Calculated properties

crystal; symmetry; method; shortest distance from Br to its first shell of neighbours [Å]; longest distance from Br to its first shell of neighbours [Å]
monoclinic CuBr₂; C2/m; r2SCAN+D3(BJ); 2.408; 2.408
monoclinic GeBr₄; P2₁/c; r2SCAN+D3(BJ); 2.280; 2.283